{"formula": "KIrPtSi2(001) surface", "sg": "I-4m2", "xc": "r²SCAN", "workfunction [eV]": 1.9}
{"formula": "TiPt2Zn(211) surface", "sg": "P4/mmm", "xc": "r²SCAN", "workfunction [eV]": 4.5}
{"formula": "Mn2GaB2(010) surface", "sg": "Cmmm", "xc": "r²SCAN", "workfunction [eV]": 4.7}
{"formula": "Bi4GeTe4(10-12) surface", "sg": "P-3m1", "xc": "r2SCAN+D4", "workfunction [eV]": 4.2}
{"formula": "KPt3Ga2(30-31) surface", "sg": "P6/mmm", "xc": "r²SCAN", "workfunction [eV]": 3.9}
{"formula": "BaPtGe(100) surface", "sg": "P213", "xc": "r²SCAN", "workfunction [eV]": 2.9}
{"formula": "HgAl4(0001) surface", "sg": "R-3m", "xc": "r²SCAN", "workfunction [eV]": 4.0}
{"formula": "Pt9Al(122) surface", "sg": "P-1", "xc": "r²SCAN", "workfunction [eV]": 5.6}
{"formula": "TcBe3(21-30) surface", "sg": "P63/mmc", "xc": "r²SCAN", "workfunction [eV]": 5.1}
{"formula": "NbB2(001) surface", "sg": "C2/m", "xc": "r²SCAN", "workfunction [eV]": 6.4, "experimental value": "NbB2 (P6/mmm): work function 3.65 eV (thermionic emission)"}
{"formula": "Zr2Si", "sg": "I4/mcm", "case": "(112) surface", "xc": "r2SCAN+rVV10", "workfunction [eV]": 3.4}
{"formula": "MoSb2S(101) surface", "sg": "P-1", "xc": "r²SCAN", "workfunction [eV]": 4.5}
{"formula": "WN(20-21) surface", "sg": "P63/mmc", "xc": "r²SCAN", "workfunction [eV]": 4.7, "experimental value": "WN (phase not stated): work function 5 eV (capacitor top electrode material)"}
{"formula": "FeNi7N(001) surface", "sg": "Pmma", "xc": "r²SCAN", "workfunction [eV]": 4.9}
{"formula": "CsPtGa4Sn2(110) surface", "sg": "P4/mmm", "xc": "r2SCAN+rVV10", "workfunction [eV]": 3.6}
{"formula": "IrBe4Al", "sg": "F-43m", "case": "(110) surface", "xc": "r²SCAN", "workfunction [eV]": 4.7}
{"formula": "La4GeN2(130) surface", "sg": "Cmcm", "xc": "r²SCAN", "workfunction [eV]": 2.5}
{"formula": "Yb4ZrN4(0001) surface", "sg": "R-3m", "xc": "r²SCAN", "workfunction [eV]": 3.7}
{"formula": "AgHf8C4Br8(0001) surface", "sg": "P-3m1", "xc": "GGA-PBEsol", "workfunction [eV]": 3.9}
{"formula": "Ta4PtZn2(20-23) surface", "sg": "P6222", "xc": "r²SCAN", "workfunction [eV]": 4.3}
{"formula": "Fe2Ga(0001) surface", "sg": "P6222", "xc": "r²SCAN", "workfunction [eV]": 4.8}
{"formula": "RhPdP", "sg": "Pnma", "case": "(112) surface", "xc": "r²SCAN", "workfunction [eV]": 4.9}
{"formula": "YRh5(11-20) surface", "sg": "P6/mmm", "xc": "r²SCAN", "workfunction [eV]": 4.3}
{"formula": "Ni2ZrSi(10-13) surface", "sg": "P63/mmc", "xc": "r²SCAN", "workfunction [eV]": 4.0}
{"formula": "Mg2PtCu3(01-15) surface", "sg": "R-3m", "xc": "r²SCAN", "workfunction [eV]": 4.2}
{"formula": "Sn2SbAs(01-15) surface", "sg": "R-3m", "xc": "r2SCAN+rVV10", "workfunction [eV]": 4.3}
{"formula": "CaLaAg3(131) surface", "sg": "Cmcm", "xc": "r²SCAN", "workfunction [eV]": 3.1}
{"formula": "bcc Cr(110) surface", "xc": "r²SCAN", "workfunction [eV]": 4.7, "experimental value": "Cr (Im-3m): work function 4.6 eV (average value)"}
{"formula": "Zn3ScN3(0001) surface", "sg": "P-3m1", "xc": "r²SCAN", "workfunction [eV]": 4.5}
{"formula": "Zr2As", "sg": "I4/mmm", "case": "(100) surface", "xc": "r2SCAN+rVV10", "workfunction [eV]": 3.5}
{"formula": "Na14Li(123) surface", "sg": "I4/m", "xc": "r²SCAN", "workfunction [eV]": 2.9}
{"formula": "Sc2TaN3", "sg": "Pnma", "case": "(010) surface", "xc": "r²SCAN", "workfunction [eV]": 2.1}